r²SCAN run on MnScO3 [Cc, #9] finished: shear modulus = 72 GPa, Young's modulus = 189 GPa
r²SCAN run on Na7TaO6 [R3, #146] finished: shear modulus = 15 GPa, Young's modulus = 41 GPa
r²SCAN run on Mn3CAs [P-4m2] finished: shear modulus = 37 GPa, Young's modulus = 98 GPa
r²SCAN run on Sc4FeBe [P2/m, #10] finished: shear modulus = 24 GPa, Young's modulus = 63 GPa